transition-state theory on optB88-vdW//r²SCAN+rVV10 run on bare TiN(100), reaction [C4H10O3P]* + Mo(CO)6 → [C4H10O3P]Mo(CO)5* + CO at a full inhibitor layer of butylphosphonic acid (bound by BuPO3H2 → PC4H10O3* + ½ H2; 5.6 per nm²), less one molecule per cell,, 1.78 nm² cell, gas at 10 Pa (remark: not checked against measurements; from a constrained structure, not a true saddle; with estimated vibrations) finished: log10 of the reaction probability per collision (250 °C) = -37.0
transition-state theory on ωB97M-V//r²SCAN+rVV10 run on amorphous SiO2 with 4.1 OH per nm², H2O adsorbed on a full inhibitor layer of trimethoxy(phenyl)silane (bound by SiPh(OMe)3 + H* → SiC8H11O2* + CH4O; 2.1 per nm²), 1.45 nm² cell, gas at 10 Pa (remark: r2SCAN+rVV10 missed its lab check on layers' densities and losses; one patch of a glass that a learned potential made; the slab has a lower form) finished: log10 of the equilibrium fractional coverage by the intact molecule, ignoring reactions (250 °C) = -6.1
ωB97M-V//r²SCAN+rVV10 run on a-HfO2 with a surface OH coverage of 6.7 per nm², reaction O-[C6H12BO2]* + Hf(NMe2)4 → O-Hf(NMe2)3* + [C6H12BO2]NMe2 (Hf(NMe2)4 = tetrakis(dimethylamido)hafnium) at a full inhibitor layer of pinacolborane (bound by HBpin + H* → BC6H12O2* + H2; 3.3 per nm²), slab cell with a surface area of 1.19 nm² (remark: not checked against measurements; from a constrained structure, not a true saddle; one patch of a glass that a learned potential made) finished: transition-state energy (relative to the separated reactants) = 5.41 eV, activation barrier (from the adsorbed state) = 6.17 eV
transition-state theory on rev-vdW-DF2//r²SCAN+rVV10 run on bare W(110) surface, reaction WCl5 → WCl4* + Cl* at a full inhibitor layer of butanethiol (bound by BuSH → C4H9S* + ½ H2; 6.1 per nm²), cell footprint 1.48 nm², gas pressure set to 10 Pa (remark: not checked against measurements; from a constrained structure, not a true saddle; the adsorbed precursor is ionized, so this holds only at about one per cell; the inhibitors move aside, over an unknown barrier; the product can fall back, so it assumes a further step that takes 1 s; the top may be a constrained point on the way into the layer; with estimated vibrations) finished: log10 of the net rate per site in s⁻¹, ignoring competing reactions (250 °C) = -27.1, log10 of the net rate per site in s⁻¹, ignoring competing reactions (400 °C) = -21.2, log10 of the net rate per site in s⁻¹, ignoring competing reactions (550 °C) = -19.1
r²SCAN+rVV10 run on bare Cu(111) surface, reaction Ru(acac)2(CO)2 → Ru(acac)(CO)2* + acac* (Ru(acac)2(CO)2 = bis(acetylacetonato)dicarbonylruthenium), slab cell with a surface area of 1.48 nm² finished: Ru-O distance at the transition state (a bond that the reaction breaks, shorter of two) = 2.86 Å, Ru-O distance at the transition state (a bond that the reaction breaks, longer of two) = 4.54 Å, lower bound on the transition state's imaginary frequency = 44 cm-1, zero-point correction to the transition-state energy (relative to the separated reactants) = -0.12 eV
rev-vdW-DF2//r²SCAN+rVV10 run on bare Ru(0001) surface, reaction C3H8ClSi* + H2O → SiMe3Cl + OH* at a full inhibitor layer of chlorotrimethylsilane (bound by SiMe3Cl → SiC3H8Cl* + ½ H2; 2.5 per nm²), slab cell with a surface area of 1.57 nm² (remark: r2SCAN+rVV10 missed its lab check on layers' densities and losses; some of the layer's molecules broke further as it was packed) finished: reaction energy (from the separated reactants to the separated products, with the surface annealed) = -0.59 eV